- Bi₂AuPuO₈ (P1̄, triclinic): r2SCAN shifted to the HSE06 gap refractive index at 589 nm at 49° to the c axis 2.31, refractive index at 589 nm at 47° to the c axis 2.79, real part of the refractive index at 589 nm with the electric field 44° off the a axis 2.89
- In₂Se₃ (indium(III) selenide) (I4₁md, tetragonal): r2SCAN+rVV10 shifted to the HSE06 gap refractive index for 589 nm light polarised normal to the c axis 2.57, refractive index along the c axis at 589 nm 2.54
- Pb₃Fe₂(PO₄)₄ (P2₁/c, monoclinic): r2SCAN+U shifted to the HSE06 gap refractive index at 589 nm at 15° to the c axis 1.92, refractive index along the b axis at 589 nm 1.94, real part of the refractive index at 589 nm with the electric field 42° off the a axis 1.94
- GeOSe (P4̄, tetragonal): r2SCAN shifted to the HSE06 gap refractive index for 589 nm light polarised normal to the c axis 2.43, refractive index along the c axis at 589 nm 2.30
- C₁₈H₁₈Cl₂N₂ (P2₁/c, monoclinic): r2SCAN+rVV10 shifted to the HSE06 gap index of refraction along a at a wavelength of 589 nm 1.62, refractive index along the b axis at 589 nm 1.87, refractive index along c* at a wavelength of 589 nm 2.10
- FrFeVF₆ (Imma, orthorhombic): r2SCAN+U shifted to the HSE06 gap index of refraction along a at a wavelength of 589 nm 1.59, refractive index along the b axis at 589 nm 1.56, refractive index along the c axis at 589 nm 1.60
- VSe₂O₆ (P4cc, tetragonal): r2SCAN+U shifted to the HSE06 gap refractive index for 589 nm light polarised normal to the c axis 2.00, refractive index along the c axis at 589 nm 2.02
- Zn₂VIO₇ (Pc, monoclinic): r2SCAN shifted to the HSE06 gap refractive index at 589 nm nearly normal to the ab plane 2.05, refractive index along the b axis at 589 nm 2.14, real part of the refractive index at 589 nm with the electric field 3° off the a axis 2.20